First-principles data

Crystal, Space group, Case, Functional, Remark, Result
trigonal Bi2SbTe3, P-3m1, -, rev-vdW-DF2, -, formation energy per atom -0.2 eV per atom
orthorhombic In5Te3 (201), Cmcm, -, r2SCAN+rVV10, -, surface energy 0.3 J/m²
wolframite-type manganese molybdate, -, "temperature: 300, mass of: Mn, mass: 96.0", "Boltzmann equation in PET-OMat, on a structure that the potential relaxed and DFT didn't, with Mn's mass set to 96", without scattering by spins, "lattice thermal conductivity along the b axis at 300 K from the Boltzmann transport equation using a machine-learning potential with the atomic mass of one element changed 2.29 W/m-K; MLIP-based κ_ph parallel to c at 300 K from the Peierls–Boltzmann equation, with one element assigned a different atomic mass 5.95 W/m-K"
hexagonal Sr5Al5Si, P-6m2, -, DFT (r2SCAN), -, calculated density 3.26 g cm⁻³; formation energy ΔE_cp relative to the most competing phases 33 meV/atom; cohesive energy 3.19 eV per atom; DOS at E_F 0.36 per eV per atom
CdGaPS, R3m, -, HSE06+D3, -, formation energy per atom -0.6 eV per atom
orthorhombic Fe5Ga3, Cmmm, -, revTPSS, -, formation energy per atom -0.2 eV per atom
MgCu2, Cmcm, -, r2SCAN+rVV10, -, plasma frequency along the a axis 8.22 eV; b-axis plasma energy ħω_p 7.37 eV; c-axis plasma frequency 7.69 eV; max. eigenvalue of the ω_p tensor 8.22 eV
triclinic TlTeI3, P1, -, "a photodiode's simulation (drift-diffusion, with HSE06's gap and AMSET on r2SCAN's bands)", -, bandwidth (BW) as a photodiode 0.06 GHz; efficiency-bandwidth product 0.06 GHz; saturation photocurrent density 4.8 A/cm²; quantum efficiency under 355 nm illumination 100 %